First-principles data

With SevenNet-0 (machine-learned potential), we obtain for Ge2 Ni4 Si2 Ti3 (Immm) ((001) in-plane biaxial strain of +2%, no out-of-plane cell relaxation) an energy difference ΔE with respect to the unstrained lattice of 11.23 meV atom⁻¹ and a mean in-plane stress (negative in compression) of 6.476 GPa.